Simulation summary

TaNb2VC2 (space group P3m1), (11-20) facet, 7.7 Å thin film
functional: HISS+SOC
remark: doubtful
electron work function: 3.37 eV

In5Ga3Te4Se4 (space group Cm), atomically thin sheet, 1-layer slab
functional: DFT (LDA)
remark: doubtful
electron affinity: 4.41 eV